Computed values

## Gd2Ba2O5 [P4mm], (100) slab, top layer Ba2O2, then Gd2O3, from the bulk band edges
r²SCAN results
VBM depth below vacuum: 3.56 eV

## SnCuLa3S7 [P63], (11-20) slab, top layer La, then La and 2 S, from the bulk band edges
HSE06 results
VBM depth below vacuum: 4.63 eV